Calculated properties

crystal  system  functional  remark  high-temperature end of the ALD window for a scan from 50 to 400 °C [°C]
Pt thermal ALD on Pt(111) with Pt(CH₂CHCH₂)₂ as the precursor and H₂O as the co-reactant  doses: 10 Pa for 2 s then 100 Pa for 10 s, with 5 s purges  a mean-field microkinetic model on r2SCAN+rVV10//rev-vdW-DF2 (worse than guessing on published processes)  this model missed its lab check; the precursor already loosens a ligand as it lands; the model has no sink for the precursor's carbon, so any that stays limits growth; no sign that the precursor is stable; near this end, growth that counts as self-limited may still rise with the dose  400